We ran DFT-r2SCAN on a Ca2LaTaO6(11-3) slab (Pc, monoclinic) and found that its surface energy is 1.22 J/m^2.
When a LaAu(111) slab (Cmcm, orthorhombic) is calculated with DFT-r2SCAN, the surface energy is 0.83 J/m^2.
We ran DFT-PBEsol on an YZrRu2(102) slab (P4/mmm, tetragonal) and found that its surface energy is 2.08 J/m^2.
We ran r2SCAN+rVV10 on the (10-17) surface of CdIBr (R3m) and found that its surface energy is 0.24 J/m^2.
When a LiAlSe2(100) slab (Pna21, orthorhombic) is calculated with DFT-r2SCAN, the surface energy is 0.53 J/m^2.
We ran r2SCAN+rVV10 on a BiO2(111) slab (C2/c, monoclinic) (remark: may be polar) and found that its surface energy is 1.11 J/m^2.
When the (105) surface of Zr2Cu2Si3 (P4/nmm) is calculated with DFT-r2SCAN, the surface energy is 1.92 J/m^2.
When the (110) surface of MgCd2Se3 (Cmc21) is calculated with DFT-r2SCAN, the surface energy is 0.38 J/m^2.
When the (103) surface of KAu2Zn2 (I4/mmm) is calculated with r2SCAN+rVV10, the surface energy is 0.69 J/m^2.
We ran r2SCAN+rVV10 on the (0001) surface of MnNb3Se6 (P6322) and found that its surface energy is 0.68 J/m^2.
We ran DFT-r2SCAN on a Sr2Sc2O5(110) slab (Pbam, orthorhombic) and found that its surface energy is 1.00 J/m^2.
We ran DFT-r2SCAN on a MoSi2-type Hf2Cu(001) slab (I4/mmm, tetragonal) and found that its surface energy is 1.89 J/m^2.
We ran DFT-r2SCAN on a ThNb2N4(130) slab (Cmcm, orthorhombic) and found that its surface energy is 1.22 J/m^2.
We ran DFT-r2SCAN on the (116) surface of CaMg8Hg3Zn4S16 (I-4m2) and found that its surface energy is 0.71 J/m^2.
We ran DFT-r2SCAN on an Ag2CdSiTe4(010) slab (Pc, monoclinic) and found that its surface energy is 0.17 J/m^2.
When the (221) surface of WMo3 (Fm-3m) is calculated with DFT-r2SCAN, the surface energy is 3.34 J/m^2.
We ran r2SCAN+rVV10 on a CNSF5(100) slab (Pnma, orthorhombic) and found that its surface energy is 0.16 J/m^2.
When a Bi2TeSe6(110) slab (C2/m, monoclinic) is calculated with r2SCAN+D4, the surface energy is 0.15 J/m^2.
When the (213) surface of TiAl3-type Pd3In (I4/mmm) is calculated with DFT-r2SCAN, the surface energy is 1.48 J/m^2.
When a Sr2Pd2Sb(20-1) slab (C2/c, monoclinic) is calculated with DFT-r2SCAN, the surface energy is 0.78 J/m^2.
When a HoY3(30-31) slab (P63/mmc, hexagonal) is calculated with DFT-r2SCAN, the surface energy is 1.06 J/m^2.
When a Mg4Ir7Ge6(211) slab (Im-3m, cubic) is calculated with DFT-r2SCAN, the surface energy is 1.57 J/m^2.
When an Y5ScN6(10-1) slab (C2/m, monoclinic) is calculated with DFT-r2SCAN, the surface energy is 1.13 J/m^2.
When a Ca3C3Cl2(131) slab (Cmcm, orthorhombic) is calculated with DFT-r2SCAN (remark: may be polar), the surface energy is 0.78 J/m^2.